First-principles data

Q: What does r²SCAN give for a Ga atom (bonded to 4 O; 3.86 Å from the defect) at interstitial H (charge +1; as a hydroxyl; nearest metals Ga at 2.3 Å, Ga at 2.4 Å, Ga at 2.5 Å, Ga at 2.6 Å and Ga at 3.4 Å) in amorphous Ga-Zn oxide (Ga:Zn = 5:1) (remark: not checked against measurements; a learned potential made the glass; includes a lasting rearrangement of the glass; without the cell's charged background, about 0.2 eV higher per unit of positive charge; with the core hole its sign may differ)?
A: The initial-state Ga 1s binding-energy shift (relative to its element's mean in the defect-free film) is 0.33 eV and the initial-state Ga 1s binding-energy shift (relative to the same atom without the defect) is -0.02 eV.

Q: What does r²SCAN give for a Ga atom (neighbours O at 1.81, 1.91, 1.92, 2.02 and 2.02 Å; nearest metal Zn at 2.82 Å) in amorphous Ga-Zn oxide (Ga:Zn = 1:1) (defect-free, quenched sample 3) (remark: not checked against measurements; a learned potential made the glass)?
A: The initial-state Ga 1s binding-energy shift (relative to its element's mean in the defect-free film) is -0.09 eV.

Task: estimate the r²SCAN result for a Ga atom (bonded to 5 O; 2.89 Å from the defect) at interstitial H (charge +1; as a hydroxyl; nearest metals Zn at 2.4 Å, Ga at 2.6 Å, In at 2.7 Å, Ga at 2.9 Å and Ga at 3.3 Å) in amorphous In-Ga-Zn-O (In:Ga:Zn = 1:4:1) (remark: not checked against measurements; a learned potential made the glass; without the cell's charged background, about 0.2 eV higher per unit of positive charge; with the core hole its sign may differ).
Answer: initial-state Ga 1s binding-energy shift (relative to its element's mean in the defect-free film) -0.11 eV and initial-state Ga 1s binding-energy shift (relative to the same atom without the defect) 0.06 eV

Task: estimate the r²SCAN result for a Ga atom (bonded to 4 O; 3.01 Å from the defect) at interstitial H (charge -1; as H on metal; nearest metals Ga at 1.6 Å, Ga at 2.3 Å, Ga at 2.5 Å, Ga at 2.7 Å and Ga at 3.0 Å) in amorphous In-Ga-Zn-O (In:Ga:Zn = 2:3:1) (remark: not checked against measurements; a learned potential made the glass; usually not the lowest form at this charge; without the cell's charged background, about 0.2 eV higher per unit of positive charge; with the core hole its sign may differ).
Answer: initial-state Ga 1s binding-energy shift (relative to its element's mean in the defect-free film) 0.16 eV and initial-state Ga 1s binding-energy shift (relative to the same atom without the defect) -0.10 eV

Q: What does r²SCAN give for a Ga atom (neighbours O at 1.76, 1.83 and 1.92 Å; H at 1.67 Å; nearest metal Ga at 3.07 Å; 1.67 Å from the defect) at an O vacancy holding one H (charge +1; as H on metal; the missing O was bonded to 1 In and 2 Ga; nearest metals Ga at 1.6 Å, Ga at 2.0 Å, In at 2.5 Å, Ga at 3.3 Å and Ga at 3.6 Å) in amorphous oxide of In and Ga in the atomic ratio 1:5 (remark: not checked against measurements; a learned potential made the glass; without the cell's charged background, about 0.2 eV higher per unit of positive charge; with the core hole its sign may differ)?
A: The initial-state Ga 1s binding-energy shift (relative to its element's mean in the defect-free film) is 0.09 eV and the initial-state Ga 1s binding-energy shift (relative to the same atom without the defect) is 0.54 eV.

Q: What does r²SCAN give for a Ga atom (bonded to 4 O; 2.90 Å from the defect) at an O vacancy (charge +2; the missing O was bonded to 1 In and 2 Ga; nearest metals Ga at 2.0 Å, Ga at 2.3 Å, In at 2.5 Å, Ga at 2.9 Å and Ga at 3.1 Å) in amorphous oxide of In and Ga in the atomic ratio 1:2 (remark: not checked against measurements; a learned potential made the glass; without the cell's charged background, about 0.2 eV higher per unit of positive charge; with the core hole its sign may differ)?
A: The initial-state Ga 1s binding-energy shift (relative to its element's mean in the defect-free film) is 0.40 eV and the initial-state Ga 1s binding-energy shift (relative to the same atom without the defect) is 0.13 eV.

Task: estimate the r²SCAN result for a Ga atom (bonded to 4 O; 3.62 Å from the defect) at an O vacancy holding one H (charge -1; as H on metal; the missing O was bonded to 1 Ga and 3 Zn; nearest metals Ga at 1.7 Å, Zn at 1.9 Å, Zn at 2.1 Å, Zn at 2.3 Å and Ga at 3.5 Å) in amorphous oxide of Ga and Zn in the atomic ratio 1:2 (remark: not checked against measurements; a learned potential made the glass; metals trap two of the electrons, and in HSE06 such forms are almost never as stable as charge +1; without the cell's charged background, about 0.2 eV higher per unit of positive charge; with the core hole its sign may differ).
Answer: initial-state Ga 1s binding-energy shift (relative to its element's mean in the defect-free film) -0.16 eV and initial-state Ga 1s binding-energy shift (relative to the same atom without the defect) -0.15 eV

Q: What does r²SCAN give for a Ga atom (bonded to 4 O; 3.53 Å from the defect) at interstitial H (charge -1; as H on metal; nearest metals Ga at 1.5 Å, Ga at 2.5 Å, Ga at 2.8 Å, Ga at 3.0 Å and Ga at 3.1 Å) in amorphous oxide of Ga and Zn in the atomic ratio 2:1 (remark: not checked against measurements; a learned potential made the glass; usually not the lowest form at this charge; without the cell's charged background, about 0.2 eV higher per unit of positive charge; with the core hole its sign may differ)?
A: The initial-state Ga 1s binding-energy shift (relative to its element's mean in the defect-free film) is 0.23 eV and the initial-state Ga 1s binding-energy shift (relative to the same atom without the defect) is 0.08 eV.

Q: What does r²SCAN give for a Ga atom (bonded to 4 O; 3.70 Å from the defect) at an O vacancy (charge +2; the missing O was bonded to 1 In, 1 Ga and 1 Zn; nearest metals In at 2.1 Å, Ga at 2.4 Å, Zn at 2.7 Å, Ga at 3.6 Å and Ga at 3.7 Å) in melt-quenched amorphous InGaZnO4 (quench rate 3 K/ps) (remark: not checked against measurements; a learned potential made the glass; includes a lasting rearrangement of the glass; without the cell's charged background, about 0.2 eV higher per unit of positive charge; with the core hole its sign may differ)?
A: The initial-state Ga 1s binding-energy shift (relative to its element's mean in the defect-free film) is 0.08 eV and the initial-state Ga 1s binding-energy shift (relative to the same atom without the defect) is 0.18 eV.

Task: estimate the r²SCAN result for a Ga atom (bonded to 4 O; 3.30 Å from the defect) at an O vacancy with one H 2.9 Å away (charge -1; as H on metal; the missing O was bonded to 2 Ga and 1 Zn; the metals nearest to the vacant site are In at 2.1 Å, In at 2.1 Å, Zn at 2.2 Å, Zn at 3.3 Å and Ga at 3.4 Å) in amorphous In-Ga-Zn-O (In:Ga:Zn = 2:1:2) (remark: not checked against measurements; a learned potential made the glass; it may ionize in a larger cell; metals trap two of the electrons, and in HSE06 such forms are almost never as stable as charge +1; includes a lasting rearrangement of the glass; without the cell's charged background, about 0.2 eV higher per unit of positive charge; with the core hole its sign may differ).
Answer: initial-state Ga 1s binding-energy shift (relative to its element's mean in the defect-free film) -0.20 eV and initial-state Ga 1s binding-energy shift (relative to the same atom without the defect) 0.08 eV

Q: What does r²SCAN give for a Ga atom (bonded to 4 O; 3.93 Å from the defect) at an O vacancy holding one H (charge -1; as H on metal; the missing O was bonded to 2 Ga and 2 Zn; nearest metals Ga at 1.8 Å, Zn at 2.2 Å, Ga at 2.4 Å, Zn at 3.3 Å and Ga at 3.6 Å) in amorphous In-Ga-Zn-O (In:Ga:Zn = 1:3:2) (remark: not checked against measurements; a learned potential made the glass; metals trap two of the electrons, and in HSE06 such forms are almost never as stable as charge +1; without the cell's charged background, about 0.2 eV higher per unit of positive charge; with the core hole its sign may differ)?
A: The initial-state Ga 1s binding-energy shift (relative to its element's mean in the defect-free film) is 0.13 eV and the initial-state Ga 1s binding-energy shift (relative to the same atom without the defect) is 0.03 eV.

Task: estimate the r²SCAN result for a Ga atom (neighbours O at 1.81, 1.83, 1.84 and 1.89 Å; nearest metal In at 2.97 Å; 2.3 Å from the defect) at an O vacancy (charge +2; the missing O was bonded to 1 In and 2 Ga; nearest metals Ga at 2.2 Å, Ga at 2.3 Å, In at 2.5 Å, Ga at 2.8 Å and Ga at 3.6 Å) in amorphous oxide of In and Ga in the atomic ratio 1:1 (remark: not checked against measurements; a learned potential made the glass; without the cell's charged background, about 0.2 eV higher per unit of positive charge; with the core hole its sign may differ).
Answer: initial-state Ga 1s binding-energy shift (relative to its element's mean in the defect-free film) 0.70 eV and initial-state Ga 1s binding-energy shift (relative to the same atom without the defect) 0.78 eV

Q: What does r²SCAN give for a Ga atom (bonded to 4 O; 3.96 Å from the defect) at interstitial H (charge -1; as a hydroxyl; nearest metals Zn at 2.3 Å, Zn at 2.4 Å, Zn at 2.6 Å, Ga at 2.8 Å and Ga at 3.5 Å) in amorphous In-Ga-Zn-O (In:Ga:Zn = 1:2:1) (remark: not checked against measurements; a learned potential made the glass; metals trap two of the electrons, and in HSE06 such forms are almost never as stable as charge +1; includes a lasting rearrangement of the glass; without the cell's charged background, about 0.2 eV higher per unit of positive charge; with the core hole its sign may differ)?
A: The initial-state Ga 1s binding-energy shift (relative to its element's mean in the defect-free film) is 0.19 eV and the initial-state Ga 1s binding-energy shift (relative to the same atom without the defect) is 0.04 eV.